Simulation summary

crystal	space group	system	functional	longest distance from Se to its first shell of neighbours [Å]	change in volume [%]
monoclinic Ti3Se2S4	C2/m	4 GPa	r²SCAN+D3(BJ)	2.522	-8.295